We ran LDA on F2 H1 Li3 (C2/c, no. 15) and found that its cell volume per atom is 7.8 A^3/atom.